With DFT-r2SCAN, we obtain for the (102) CdMg2S4Zn surface in I-42m, tetragonal (terminated by CdMg2S4Zn over CdMg2S4Zn) a vertical relaxation of surface sulfur (negative towards the centre of the slab) of 0.11 Å, a vertical relaxation of surface magnesium (negative towards the centre of the slab) of -0.37 Å, a vertical relaxation of surface cadmium (negative towards the centre of the slab) of -0.40 Å and a vertical relaxation of surface zinc (negative towards the centre of the slab) of -0.46 Å.